Simulation summary

low-density amorphous InGaZnO$_4$ (4.75 g/cm³), O atom (bonded to 2 In and 2 Zn at 1.96 to 2.32 Å), quenched, defect-free, sample ID 4; LAK on r²SCAN geometries (remark: such values missed their lab check; a learned potential made the glass); quadrupole coupling C_Q of ¹⁷O -2.67 MHz